formula; symmetry; functional; bulk modulus [GPa]
AgZn₂BO₄; I4̄, No. 82; r2SCAN; 169
Rb2Ti2O5; C2/m; r²SCAN+U; 66
Y8Sc23RuO48; P2; r2SCAN; 176
V2InN; P63/mmc; r2SCAN; 133
TiGe; Pnma, No. 62; r²SCAN+rVV10; 140
SnSb₃; R3̄m, No. 166; r2SCAN; 32
DyRh3Si2; P6/mmm; r2SCAN; 193
Cu₂CdGeTe₂Se₂; Fmm2, No. 42; r2SCAN; 56
CsCl-type TmCd; Pm3̄m, No. 221; r2SCAN; 67
GeSb₄Se₄; P3̄m1, No. 164; r2SCAN; 21
La4Mg3In; R-3m; r2SCAN; 37
La₂C₂Se; C2/c, No. 15; PBEsol; 77